Calculations on a pair made of antisite Si on the C sublattice and a vanadium dopant on a Si site in 4H-silicon carbide (4H polytype, charge 0, spin 1/2, on the quasi-cubic site of C and the quasi-cubic site of Si, about C1 symmetry, nucleus: V with 4 C at 1.90 to 2.40 Å and 2 Si at 2.28 to 2.61 Å, part of the defect and with the most spin) with DD-PBE0 on HSE06 geometries (remark: transition-metal guests' couplings missed their lab check; the orbital term is left out, and may be large) yield a ⁵¹V isotropic HFCC of -54.3 MHz and a ⁵¹V anisotropic hyperfine coupling constant b (A_∥ = A_iso + 2b) of -79.7 MHz.